Computed values

InGaZnO<sub>4</sub> (amorphous, quench rate = 270 K/ps), O atom (bonded to 2 Ga and 1 Zn; 3.10 Å from the defect) at interstitial H (charge -1; as H on metal; nearest metals In at 1.7 Å, Zn at 3.0 Å, Ga at 3.2 Å, Zn at 3.4 Å and Zn at 3.5 Å) by r2SCAN (remark: such values missed their lab check; a learned potential made the glass; usually not the lowest form at this charge) -> ¹⁷O quadrupolar coupling constant C_Q 5.46 MHz, quadrupolar asymmetry 0.39
CsCl-type NiAl Σ3 (112)[1-10] symmetric tilt boundary with Co replacing Ni, solute coverage 1.24 atoms/nm² by PBEsol + Landauer transport (remark: the same calculation in r2SCAN missed its lab check on pure metals' clean boundaries; the solute hardly binds there; the solute's site lies off the boundary plane; the functionals differ widely on the added resistance; what a magnetic solute adds depends strongly on the functional; the functionals differ on the solute's moment; may not be converged; its magnetic state is unsure) -> Δγ<sub>GB</sub> (specific resistance change from the clean GB) 0.037 fΩ m², areal resistance 0.318 fΩ m², average electron reflection coefficient 25.0 %, G/A (Landauer) 0.7881 ×10¹⁵ S/m²
bare Cu(100) surface, ordered monolayer of the alkyne C14H26 (R-C≡CH → RCC* + ½ H2, R = dodecyl), 2-molecule cell, 5.26 molecules/nm² by rev-vdW-DF2 (remark: this kind of calculation missed its lab check; such tilts were far too large) -> avg. tail tilt vs. surface normal 21 °
amorphous Al<sub>2</sub>O<sub>3</sub> with 7.2×10¹⁴ OH/cm², reaction [C5H7O2]* + Mo(NtBu)2(NMe2)2 → NMe2* + [C5H7O2]Mo(NtBu)2(NMe2)* (Mo(NtBu)2(NMe2)2 = bis(tert-butylimido)bis(dimethylamido)molybdenum) at a full inhibitor layer of acetylacetone (enol) (bound by Hacac + OH* → C5H7O2* + H2O; 3.6 per nm²), less one molecule per cell,, surface cell area 1.11 nm² by r2SCAN+rVV10 (remark: one patch of a glass that a learned potential made; the slab has a lower form) -> Bader charge of the reacting Al atom at the transition state 2.59 e, Bader charge of the reacting O atom at the transition state -1.34 e, Bader charge of the reacting Mo atom at the transition state 2.25 e, Bader charge of the reacting N atom at the transition state -1.19 e